First-principles data

gaseous Ir(thd)(CO)2, name: dicarbonyl(2,2,6,6-tetramethyl-3,5-heptanedionato)iridium by G0W0@ωB97X-D3(BJ)//ωB97X-D3(BJ) (remark: not checked against measurements) → vertical ionization energy from occupied level 31 (counted from the HOMO, degenerate levels as one) 19.8 eV, vertical ionization energy from occupied level 32 (counted from the HOMO, degenerate levels as one) 21.2 eV, vertical ionization energy from occupied level 33 (counted from the HOMO, degenerate levels as one) 22.5 eV, vertical ionization energy from occupied level 34 (counted from the HOMO, degenerate levels as one) 23.9 eV, vertical ionization energy from occupied level 35 (counted from the HOMO, degenerate levels as one) 26.0 eV, vertical ionization energy from occupied level 36 (counted from the HOMO, degenerate levels as one) 31.8 eV
gaseous Co(acac)(C4H6), name: (acetylacetonato)(butadiene)cobalt by G0W0@ωB97X-D3(BJ)//ωB97X-D3(BJ) (remark: not checked against measurements; spin-contaminated) → vertical ionization energy from occupied level 31 (counted from the HOMO, degenerate levels as one) 16.1 eV, vertical ionization energy from occupied level 32 (counted from the HOMO, degenerate levels as one) 16.2 eV, vertical ionization energy from occupied level 33 (counted from the HOMO, degenerate levels as one) 16.9 eV, vertical ionization energy from occupied level 34 (counted from the HOMO, degenerate levels as one) 17.4 eV, vertical ionization energy from occupied level 35 (counted from the HOMO, degenerate levels as one) 17.8 eV, vertical ionization energy from occupied level 36 (counted from the HOMO, degenerate levels as one) 19.1 eV